Calculated properties

* Cd$_{3}$S$_{2}$Se (P3m1): PET-OMAD-S (machine-learned potential) average volume per atom 25.8 Å3/atom
* tungsten vanadium tin sulfide WVSn$_{2}$S$_{8}$ (C2/m), +1.5% uniaxial strain along [010]: PET-OMAD-S (machine-learned potential) average volume per atom 21.6 Å3/atom